| Compound | Space group | Method | Result |
|---|---|---|---|
| Ba2BiAlO6 | Fm-3m | DFT-r2SCAN | 5p-projected electron count per Ba site in the occupied bands 5.9; centre of gravity of the occupied Ba 5p states with respect to the top of the valence band -10.12 eV; 6s-projected electron count per Bi site in the occupied bands 0.9; centre of gravity of the occupied Bi 6s states with respect to the top of the valence band -9.17 eV; 6p-projected electron count per Bi site in the occupied bands 1.2; centre of gravity of the occupied Bi 6p states with respect to the top of the valence band -4.40 eV |
| Ca₅Al₂P₆ | Pbam, no. 55 | DFT-r2SCAN | 3p-projected electron count per Al site in the occupied bands 2.0; 3p-projected electron count per P site in the occupied bands 4.5; centre of gravity of the occupied P 3p states with respect to the top of the valence band -2.43 eV |
| KEuZnTe₃ | Cmcm, no. 63 | r2SCAN+rVV10 | 3p-projected electron count per K site in the occupied bands 6.0; occupied K 3p band center relative to the Fermi level -13.71 eV; 5d-projected electron count per Eu site in the occupied bands 1.8; 4f-projected electron count per Eu site in the occupied bands 6.6; occupied Eu 4f band center relative to the Fermi level -0.56 eV; 3d-projected electron count per Zn site in the occupied bands 10 |
| Ba4CePu3O12 | Cm | r2SCAN+U | 6d-projected electron count per Pu site in the occupied bands 1.5; centre of gravity of the occupied Pu 6d states with respect to the top of the valence band -3.65 eV; 5f-projected electron count per Pu site in the occupied bands 4.8; centre of gravity of the occupied Pu 5f states with respect to the top of the valence band -1.46 eV; 2p-projected electron count per O site in the occupied bands 4.9; centre of gravity of the occupied O 2p states with respect to the top of the valence band -2.87 eV |
| La2ScIr4Ga3 | P-4m2 | DFT-r2SCAN | 5d-projected electron count per Ir site in the occupied bands 8.1; occupied Ir 5d band center relative to the Fermi level -2.59 eV; 4s-projected electron count per Ga site in the occupied bands 1.2; occupied Ga 4s band center relative to the Fermi level -7.11 eV; 4p-projected electron count per Ga site in the occupied bands 2.2; occupied Ga 4p band center relative to the Fermi level -3.18 eV |
| La₃Pd | Cmcm, no. 63 | DFT-r2SCAN | 5d-projected electron count per La site in the occupied bands 2.2; occupied La 5d band center relative to the Fermi level -1.17 eV; 4f-projected electron count per La site in the occupied bands 0.1; occupied La 4f band center relative to the Fermi level -1.23 eV; 4d-projected electron count per Pd site in the occupied bands 9.2; occupied Pd 4d band center relative to the Fermi level -3.45 eV |
| AgCrO₂F₂ | P2₁/m, no. 11 | r2SCAN+U | 2p-projected electron count per F site in the occupied bands 5.6; centre of gravity of the occupied F 2p states with respect to the top of the valence band -4.19 eV |
| Li₄Mn₃V(PO₄)₄ | Pm, no. 6 | r2SCAN+U | 3d-projected electron count per Mn site in the occupied bands 5.2; centre of gravity of the occupied Mn 3d states with respect to the top of the valence band -3.72 eV; 3d-projected electron count per V site in the occupied bands 3.5; centre of gravity of the occupied V 3d states with respect to the top of the valence band -0.78 eV; 3p-projected electron count per P site in the occupied bands 1.1; centre of gravity of the occupied P 3p states with respect to the top of the valence band -8.04 eV |
| La₈Ga₂Al | Immm, no. 71 | DFT-r2SCAN | 5d-projected electron count per La site in the occupied bands 2.3; occupied La 5d band center relative to the Fermi level -1.24 eV; 4f-projected electron count per La site in the occupied bands 0.1; occupied La 4f band center relative to the Fermi level -0.85 eV; 4s-projected electron count per Ga site in the occupied bands 1.2; occupied Ga 4s band center relative to the Fermi level -5.93 eV |
| Pb(SCN)₂ | C2/c, no. 15 | r2SCAN+rVV10 | 2p-projected electron count per N site in the occupied bands 3.7; centre of gravity of the occupied N 2p states with respect to the top of the valence band -3.69 eV; 3p-projected electron count per S site in the occupied bands 4.2; centre of gravity of the occupied S 3p states with respect to the top of the valence band -2.50 eV |
| FeUSe₃ | Cmcm, no. 63 | DFT-r2SCAN | 3d-projected electron count per Fe site in the occupied bands 6.4; centre of gravity of the occupied Fe 3d states with respect to the top of the valence band -3.21 eV; 6d-projected electron count per U site in the occupied bands 2.4; 5f-projected electron count per U site in the occupied bands 2.9; centre of gravity of the occupied U 5f states with respect to the top of the valence band -0.88 eV; 4p-projected electron count per Se site in the occupied bands 4.5 |
| HfCu₆Al₆ | Immm, no. 71 | DFT-r2SCAN | 5d-projected electron count per Hf site in the occupied bands 3.4; occupied Hf 5d band center relative to the Fermi level -2.37 eV; 3d-projected electron count per Cu site in the occupied bands 9.7; occupied Cu 3d band center relative to the Fermi level -3.91 eV; 3p-projected electron count per Al site in the occupied bands 2.5; occupied Al 3p band center relative to the Fermi level -4.04 eV |
| La₂TiRh₃As₄ | P4̄m2, no. 115 | DFT-r2SCAN | 4d-projected electron count per Rh site in the occupied bands 8.3; occupied Rh 4d band center relative to the Fermi level -2.79 eV; 4s-projected electron count per As site in the occupied bands 1.5; occupied As 4s band center relative to the Fermi level -11.75 eV; 4p-projected electron count per As site in the occupied bands 3.5; occupied As 4p band center relative to the Fermi level -4.02 eV |
| Mn₂Pd₉Al | P4/mmm, no. 123 | DFT-r2SCAN | 3d-projected electron count per Mn site in the occupied bands 5.4; occupied Mn 3d band center relative to the Fermi level -2.92 eV; 4d-projected electron count per Pd site in the occupied bands 9.3; occupied Pd 4d band center relative to the Fermi level -2.75 eV; 3p-projected electron count per Al site in the occupied bands 1.9; occupied Al 3p band center relative to the Fermi level -3.94 eV |
| CaHgGe | P6₃mc, no. 186 | DFT-r2SCAN | 5d-projected electron count per Hg site in the occupied bands 9.9; occupied Hg 5d band center relative to the Fermi level -8.36 eV; 4s-projected electron count per Ge site in the occupied bands 1.7; occupied Ge 4s band center relative to the Fermi level -8.96 eV; 4p-projected electron count per Ge site in the occupied bands 4.0; occupied Ge 4p band center relative to the Fermi level -2.81 eV |
| C₈H₁₂N₂O₆ | P2₁/c, no. 14 | r2SCAN+rVV10 | 2p-projected electron count per C site in the occupied bands 2.4; centre of gravity of the occupied C 2p states with respect to the top of the valence band -5.45 eV; 1s-projected electron count per H site in the occupied bands 0.6; centre of gravity of the occupied H 1s states with respect to the top of the valence band -5.33 eV; 2p-projected electron count per O site in the occupied bands 4.5; centre of gravity of the occupied O 2p states with respect to the top of the valence band -3.48 eV |
| MgMn₂O₄ | P2₁, no. 4 | r2SCAN+U | 3d-projected electron count per Mn site in the occupied bands 4.9; centre of gravity of the occupied Mn 3d states with respect to the top of the valence band -3.76 eV; 2p-projected electron count per O site in the occupied bands 5.2; centre of gravity of the occupied O 2p states with respect to the top of the valence band -3.48 eV |
| Mn₂FeTa₆O₁₈ | C2/m, no. 12 | r2SCAN+U | 2p-projected electron count per O site in the occupied bands 5.0; centre of gravity of the occupied O 2p states with respect to the top of the valence band -3.98 eV |
| YFeCo₃B | P6/mmm, no. 191 | DFT-r2SCAN | 4d-projected electron count per Y site in the occupied bands 2.3; occupied Y 4d band center relative to the Fermi level -2.79 eV; 3d-projected electron count per Fe site in the occupied bands 6.6; occupied Fe 3d band center relative to the Fermi level -3.20 eV; 3d-projected electron count per Co site in the occupied bands 7.8; occupied Co 3d band center relative to the Fermi level -2.50 eV |
| CsCu₃TiSe₄ | P2₁/m, no. 11 | r2SCAN+rVV10 | 5p-projected electron count per Cs site in the occupied bands 6.0; centre of gravity of the occupied Cs 5p states with respect to the top of the valence band -8.53 eV; 3d-projected electron count per Cu site in the occupied bands 9.7; centre of gravity of the occupied Cu 3d states with respect to the top of the valence band -2.31 eV; 3d-projected electron count per Ti site in the occupied bands 2.8; centre of gravity of the occupied Ti 3d states with respect to the top of the valence band -2.47 eV |
| SrMnRhGe2 | I-4m2 | DFT-r2SCAN | 3d-projected electron count per Mn site in the occupied bands 5.6; occupied Mn 3d band center relative to the Fermi level -2.99 eV; 4d-projected electron count per Rh site in the occupied bands 8.5; occupied Rh 4d band center relative to the Fermi level -2.70 eV; 4s-projected electron count per Ge site in the occupied bands 1.5; occupied Ge 4s band center relative to the Fermi level -8.92 eV |
| KTl2AcBr6 | P21/c | r2SCAN+rVV10 | 5f-projected electron count per Ac site in the occupied bands 0.4; centre of gravity of the occupied Ac 5f states with respect to the top of the valence band -1.28 eV; 4p-projected electron count per Br site in the occupied bands 5.4; centre of gravity of the occupied Br 4p states with respect to the top of the valence band -1.43 eV |
| UPd₂Si₂ | I4/mmm, no. 139 | DFT-r2SCAN | 3p-projected electron count per Si site in the occupied bands 2.8; occupied Si 3p band center relative to the Fermi level -3.51 eV |
| KNaY₂F₈ | Pmmm, no. 47 | DFT-r2SCAN | 3p-projected electron count per K site in the occupied bands 6.0; centre of gravity of the occupied K 3p states with respect to the top of the valence band -8.84 eV; 4d-projected electron count per Y site in the occupied bands 0.9; centre of gravity of the occupied Y 4d states with respect to the top of the valence band -2.34 eV; 2p-projected electron count per F site in the occupied bands 5.6; centre of gravity of the occupied F 2p states with respect to the top of the valence band -1.49 eV |
| RbK3(TeO3)2 | P321 | DFT-r2SCAN | 5p-projected electron count per Te site in the occupied bands 2.1; centre of gravity of the occupied Te 5p states with respect to the top of the valence band -3.50 eV; 2p-projected electron count per O site in the occupied bands 5.1; centre of gravity of the occupied O 2p states with respect to the top of the valence band -1.58 eV |
| TiTa6W2 | C2/m | DFT-r2SCAN | 3d-projected electron count per Ti site in the occupied bands 2.8; occupied Ti 3d band center relative to the Fermi level -1.30 eV; 5d-projected electron count per Ta site in the occupied bands 4.0; occupied Ta 5d band center relative to the Fermi level -1.90 eV; 5d-projected electron count per W site in the occupied bands 5.1; occupied W 5d band center relative to the Fermi level -1.92 eV |
| UIr3B2 | P6/mmm | DFT-r2SCAN | 6d-projected electron count per U site in the occupied bands 2.7; occupied U 6d band center relative to the Fermi level -3.82 eV; 5f-projected electron count per U site in the occupied bands 2.9; occupied U 5f band center relative to the Fermi level -1.35 eV; 5d-projected electron count per Ir site in the occupied bands 7.7; occupied Ir 5d band center relative to the Fermi level -4.01 eV |
| La4Co2Sn5 | C2/m | DFT-r2SCAN | 5d-projected electron count per La site in the occupied bands 2.2; occupied La 5d band center relative to the Fermi level -2.14 eV; 4f-projected electron count per La site in the occupied bands 0.2; occupied La 4f band center relative to the Fermi level -1.51 eV; 3d-projected electron count per Co site in the occupied bands 7.8; occupied Co 3d band center relative to the Fermi level -2.27 eV |
| HfNiC | P-62m | DFT-r2SCAN | 5d-projected electron count per Hf site in the occupied bands 3.0; 3d-projected electron count per Ni site in the occupied bands 8.8; occupied Ni 3d band center relative to the Fermi level -2.39 eV; 2p-projected electron count per C site in the occupied bands 3.5; occupied C 2p band center relative to the Fermi level -4.30 eV |
| PdRhGeO6 | P42nm | DFT-r2SCAN | 4p-projected electron count per Ge site in the occupied bands 0.9; centre of gravity of the occupied Ge 4p states with respect to the top of the valence band -6.07 eV; 2p-projected electron count per O site in the occupied bands 4.9; centre of gravity of the occupied O 2p states with respect to the top of the valence band -4.17 eV |
| Ba₃Ti₂VO₉ | C2/m, no. 12 | r2SCAN+U | 2p-projected electron count per O site in the occupied bands 5.1; centre of gravity of the occupied O 2p states with respect to the top of the valence band -2.94 eV |
| ZrPdGe | P2₁/m, no. 11 | DFT-r2SCAN | 4p-projected electron count per Ge site in the occupied bands 3.1; occupied Ge 4p band center relative to the Fermi level -3.46 eV |